Calculated properties

r²SCAN predicts that ScZr2Se4 (space group Cmmm, orthorhombic) has a net magnetization of 0.00 μ_B/atom.